Computed values

pseudomorphic Ni on monolayer h-BN, θ = 1 ML / r2SCAN+rVV10 / surface work function 4.59 eV / closest film–substrate contact to N, first film layer 2.94 angstrom / net Bader charge per atom of the first layer 0.01 e / absolute value of the Hirshfeld-projected spin moment per atom, top layer 0.95 μB / top-layer d-band centroid relative to the Fermi energy -1.84 eV
free-standing (001) slab of antipolar orthorhombic (Pbca) Hf0.5Zr0.5O2 with 6 cation layers, indices based on a 10.0 × 5.2 × 5.1 Å unit cell, layered Hf/Zr ordering, 2 adsorbed H2O per face, 53 Å² surface cell / PBEsol on r2SCAN+rVV10 geometries (remark: the same calculation in r2SCAN+rVV10 missed its lab check) / surface formation energy (mean of both faces, relative to the crystal and free H2O at 0 K) 0.45 J/m2 / E_ads per H2O on the clean slab (negative if exothermic) -2.162 eV
substitutional Ge on the Al site at the 180° domain wall lying in the (11-20) plane of wurtzite AlN, armchair inversion domain boundary, supercell charge +1, wall cross-section 107 Å² per defect, wall advancing without bending / LDA on r2SCAN+rVV10 geometries (remark: not checked against measurements) / clean-wall barrier for an equal wall area 1.946 eV
tetragonal STO (space group I4/mcm), Y substitutional on Ti (Y_Ti), charge -1, atom: O with 1 Ti at 1.85 Å, 1 Y at 2.14 Å and 4 Sr at 2.55 to 3.13 Å, 2.1 Å from the defect / r²SCAN / ground-state Bader charge of O -1.33 e / change in O Bader charge relative to the perfect crystal -0.02 e